[DFT-r2SCAN] Co1 In1 Tc1 in #107: strain ε of the best symmetry-retaining coincidence lattice with Si(001) = 4.9 %, minimal coincident interface area (MCIA) with Si(001) at 2% tolerance = 74 Å², lattice mismatch strain with Si(001) for the best simple match that retains symmetry = 4.9 %, ε_misfit on Si(001) (best simple lattice match) = 4.9 %
[DFT-r2SCAN] O2 Si1 in #122: strain ε of the best symmetry-retaining coincidence lattice with Si(001) = 10.0 %, minimal coincident interface area (MCIA) with Si(001) at 2% tolerance = 119 Å², lattice mismatch strain with Si(001) for the best simple match that retains symmetry = 10.0 %, ε_misfit on Si(001) (best simple lattice match) = 8.0 %